Calculated properties

crystal; case; functional; remark; Gibbs energy of the product complex relative to the separated reactants (25 °C) [kJ/mol]
Si–O bond cleavage in Si(OH)3-OSi(OH)3 (a cluster model of SiO2) by HF in aqueous solution; 1 M etchant, 3 more waters treated explicitly, associative channel; DLPNO-CCSD(T)/CBS//B3LYP-D4 plus ωB97M-V/SMD solvation; this method missed its lab check; -1.9
Ti–O bond cleavage in Ti(OH)2F-OTi(OH)3 (a cluster model of TiO2) by HCl in aqueous solution; microsolvated by 3 additional H2O, c(preassociated etchant) = 1 mol/L, entering ligand first adds to the metal center; ωB97M-V/C-PCM//B3LYP-D4; "this method missed its lab check; includes the metal's uptake of water; the metal may hold too few waters; forms with a further bridge, which can be much lower, were left out"; 15.6
the aqueous cleavage of the Ge-Cl bond of Ge(OH)3-Cl by H3PO4; 3 further explicit waters, etchant at 1 mol/L, associative path; ωB97M-V/C-PCM//B3LYP-D4; this method missed its lab check; 14.8
water attack on the SiN_x model cluster Si(OH)3-NH2 in the aqueous phase with rupture of the Si–N bond; neat H₂O, associative path, 6 added explicit H₂O; PBE0-D3(BJ)/SMD//B3LYP-D4; this method missed its lab check; -44.0
Zr–O bond cleavage by F⁻ in the zirconium silicate cluster model Zr(OH)3-OSi(OH)3 in aqueous solution; microsolvated by 3 extra waters, 1 mol/L etchant, metal binds the entering ligand first; LC-ωPBE-D3(BJ)/SMD//B3LYP-D4; "this method missed its lab check; includes the metal's uptake of water; the metal may hold too few waters; forms with a further bridge, which can be much lower, were left out"; -11.5
Si–N bond-breaking reaction between HF and Si(NH2)2-NH in the Si3N4 model ring Si(NH2)2NH(SiH2NH)3 under aqueous conditions; 1 M etchant, 3 more waters treated explicitly, associative channel; LC-ωPBE-D3(BJ)/SMD//B3LYP-D4; this method missed its lab check; -65.8
Zr–O bond cleavage in ZrF3-OZr(OH)3 (a cluster model of ZrO2) by HF together with H3O⁺ in aqueous solution; microsolvated by 3 additional H2O, c(preassociated etchant) = 1 mol/L, entering ligand first adds to the metal center; LC-ωPBE-D3(BJ)/SMD//B3LYP-D4; "this method missed its lab check; includes the metal's uptake of water; the metal may hold too few waters; forms with a further bridge, which can be much lower, were left out"; -163.5
the aqueous cleavage of the Si-Si bond of Si(OH)F-Si on an edge of a ten-atom cage cut from silicon and capped with H, as on a (100) face (a cluster model of silicon) by OH⁻; 3 further explicit waters, etchant at 1 mol/L, associative path; r²SCAN-D4/SMD//B3LYP-D4; this method missed its lab check; -110.9
Si–O bond cleavage in Si(OH)3-OTi(OH)3 (titanium silicate cluster model) by H3PO4 in aqueous solution; 1 M etchant, 3 more waters treated explicitly, associative channel; ωB97M-V/SMD//B3LYP-D4; "this method missed its lab check; includes the metal's uptake of water; the metal may hold too few waters; forms with a further bridge, which can be much lower, were left out"; 24.0
aqueous oxidation of the Si-H bond of Si(SiH3)(NH2)(OH)-H (a cluster model of silicon with nitrogen) by H2O2; 3 additional explicit water molecules, 1 M etchant, stepwise oxidation; PBE0-D3(BJ)/SMD//B3LYP-D4; this method missed its lab check; -430.3
In–Sb bond cleavage in InCl2(H2O)-SbH2 (a cluster model of InSb) by HBr in aqueous solution; microsolvated by 3 additional H2O, c(preassociated etchant) = 1 mol/L, entering ligand first adds to the metal center; LC-ωPBE-D3(BJ)/SMD//B3LYP-D4; "this method missed its lab check; includes the metal's uptake of water; the metal may hold too few waters"; -3.8
reaction in water of the HF2⁻ anion with the silicon nitride model compound Si(OH)3-N(SiH3)2 to break the Si–N bond; 1 M etchant, 3 more waters treated explicitly, associative channel; LC-ωPBE-D3(BJ)/SMD//B3LYP-D4; this method missed its lab check; -19.4
aqueous cleavage of the B-O bond of B(OH)2-OSi(OH)3 (a cluster model of borosilicate glass) by water (helped by F⁻); 1 M etchant, 3 more waters treated explicitly, associative channel; PBE0-D3(BJ)/SMD//B3LYP-D4; this method missed its lab check; -3.7
the aqueous cleavage of the Si-Si bond of SiH2(OH)-Si(OH)3 (a cluster model of silicon) by water; 3 further explicit waters, in pure water, associative path; PBE0-D3(BJ)/SMD//B3LYP-D4; this method missed its lab check; -100.6
Al–Sb bond cleavage in Al(OH)2(H2O)-SbH2 (a cluster model of AlSb) by HBr in aqueous solution; microsolvated by 3 additional H2O, c(preassociated etchant) = 1 mol/L, entering ligand first adds to the metal center; r²SCAN-D4/SMD//B3LYP-D4; "this method missed its lab check; includes the metal's uptake of water; the metal may hold too few waters"; -77.2
aqueous cleavage of the Ge-Ge bond of GeH3-GeH3 (a cluster model of germanium) by HF; explicit solvation by 3 extra waters, 1 molar etchant, direct channel, not via an adduct; r²SCAN-D4/SMD//B3LYP-D4; "this method missed its lab check; a structure keeps a stray imaginary mode"; 36.2
Ge–O bond cleavage in Ge(OGeH3)(OH)2-OGeH3 (a cluster model of GeO2) by HF in aqueous solution; 1 M etchant, 3 more waters treated explicitly, associative channel; ωB97M-V/C-PCM//B3LYP-D4; this method missed its lab check; 13.9
the aqueous cleavage of the Si-O bond of Si(OH)2F-OSi(OH)3 (a cluster model of SiO2) by water (helped by NH3); 3 further explicit waters, etchant at 1 mol/L, associative path; LC-ωPBE-D3(BJ)/SMD//B3LYP-D4; this method missed its lab check; 17.7
the aqueous cleavage of the Si-Ge bond of Si(GeH3)(OH)2-GeH3 (a cluster model of SiGe) by HF2⁻; no further explicit waters, etchant at 1 mol/L, associative path; LC-ωPBE-D3(BJ)/SMD//B3LYP-D4; "this method missed its lab check; with so few waters the separated reactants lie too high, so the etchant seems too reactive"; -78.4
oxidation of the Ge–Ge bond in the germanium cluster model GeF3–GeH3 by peracetic acid in aqueous solution; 3 additional explicit water molecules, 1 M etchant, stepwise oxidation; PBE0-D3(BJ)/SMD//B3LYP-D4; this method missed its lab check; -355.2
the aqueous cleavage of the Si-N bond of Si(NH2)2F-NH2 (a cluster model of silicon nitride) by water; 3 further explicit waters, in pure water, associative path; r²SCAN-D4/SMD//B3LYP-D4; this method missed its lab check; -80.1
aqueous cleavage of the Al-O bond of Al(OH)2(H2O)-OSi(OH)3 (a cluster model of a silicate of Al) by HO2⁻ (keeping its O-O bond); microsolvated by 3 extra waters, 1 mol/L etchant, metal binds the entering ligand first; ωB97M-V/C-PCM//B3LYP-D4; "this method missed its lab check; includes the metal's uptake of water; the metal may hold too few waters; forms with a further bridge, which can be much lower, were left out"; -54.5
the aqueous cleavage of the Si-O bond of Si(OPO(OH)2)(OSiH3)2-OSiH3 (a cluster model of SiO2) by water (helped by H3PO4); 3 further explicit waters, etchant at 1 mol/L, associative path; ωB97M-V/SMD//B3LYP-D4; this method missed its lab check; 19.6
aqueous Si-O scission with HF2⁻ as the etching species (Si(OH)3-OSi(OH)3 cluster for SiO2); 1 M etchant, 3 more waters treated explicitly, associative channel; DLPNO-CCSD(T)/CBS//B3LYP-D4 plus ωB97M-V/SMD solvation; this method missed its lab check; -1.1
Cl⁻ attack on a WO2(OH)-OWO2OH cluster representing WO3 with W–O bond rupture in aqueous medium; microsolvated by 3 extra waters, 1 mol/L etchant, metal binds the entering ligand first; r²SCAN-D4/SMD//B3LYP-D4; "this method missed its lab check; includes the metal's uptake of water; the metal may hold too few waters; forms with a further bridge, which can be much lower, were left out"; -11.4
aqueous-phase water attack on the phosphosilicate glass (PSG) model cluster SiF3-OPO(OH)2 with rupture of the Si–O bond; neat H₂O, associative path, 3 added explicit H₂O; LC-ωPBE-D3(BJ)/SMD//B3LYP-D4; this method missed its lab check; -34.8
the aqueous cleavage of the Si-N bond of SiF3-NHSiH3 (a cluster model of silicon nitride) by OH⁻ with N(CH3)4⁺; 3 further explicit waters, etchant at 1 mol/L, its parts already together, associative path; PBE0-D3(BJ)/SMD//B3LYP-D4; this method missed its lab check; -94.5
Ge–O bond cleavage in Ge(OH)3-OSi(OH)3 (a cluster model of SiGe oxide) by HF in aqueous solution; 1 M etchant, 3 more waters treated explicitly, associative channel; ωB97M-V/C-PCM//B3LYP-D4; this method missed its lab check; 22.1
NH3-induced Al–O bond scission in Al(OH)2(H2O)-OSi(OH)3 (a cluster representing aluminum silicate) in water; microsolvated by 3 extra waters, 1 mol/L etchant, metal binds the entering ligand first; LC-ωPBE-D3(BJ)/SMD//B3LYP-D4; "this method missed its lab check; includes the metal's uptake of water; the metal may hold too few waters; forms with a further bridge, which can be much lower, were left out"; 4.6
Si–Ge bond cleavage by aqueous OH⁻ in Si(OSiH3)3-GeH3 (a cluster model of SiGe beneath its native oxide); 1 M etchant, 3 more waters treated explicitly, associative channel; r²SCAN-D4/SMD//B3LYP-D4; this method missed its lab check; -113.2
In–P bond cleavage in InCl2(H2O)-PH2 (a cluster model of InP) by HF in aqueous solution; microsolvated by 3 extra waters, 1 mol/L etchant, metal binds the entering ligand first; r²SCAN-D4/SMD//B3LYP-D4; "this method missed its lab check; includes the metal's uptake of water; the metal may hold too few waters"; 6.4
the aqueous cleavage of the Si-O bond of Si(CH2SiH3)(OH)2-OSiH3 (a cluster model of a low-k film or a silane's monolayer) by HF2⁻; 3 further explicit waters, etchant at 1 mol/L, associative path; ωB97M-V/SMD//B3LYP-D4; this method missed its lab check; 13.7